Q: What does r²SCAN give for Cu$_2$PdSi (space group #63)?
A: The Cu 3d PDOS at E$_F$ (states/eV/Cu atom) is 0.090, the Pd 4d PDOS at E$_F$ (states/eV/Pd atom) is 0.18 and the Si 3p PDOS at E$_F$ (states/eV/Si atom) is 0.34.